PuGaPbO5 [C2/c, no. 15] was studied in r2SCAN+U, where its electrons per atom (filled shells, O 2p) equals 4.8 and its band centre from the valence band top (filled shells, O 2p) equals -2.52 eV.
InZnIrRh [F-43m, no. 216] was studied in r2SCAN, where its electrons per atom (filled shells, In 5s) equals 1.2, its band centre from the Fermi level (filled shells, In 5s) equals -6.74 eV, its electrons per atom (filled shells, In 5p) equals 2.3 and its band centre from the Fermi level (filled shells, In 5p) equals -4.02 eV.